First-principles data

r²SCAN+rVV10 run on a 4-atom Pd cluster on bare wurtzite ZnO(10-10), lowest flat-lying form (remark: the flat form isn't level) finished: shortest Pd-Pd distance within the cluster = 2.54 Å, shortest distance to a surface O atom = 2.29 Å, net Bader charge on the cluster = 0.21 e, net Hirshfeld spin moment on the cluster = 1.8 μB, adhesion energy against the free cluster frozen in this shape (positive if bound) = 4.66 eV